Simulation summary

[DFT (PBEsol)] CuLaBaS2Se in Cmcm, #63: hole conductivity effective mass (directional harmonic mean) = 0.642 m0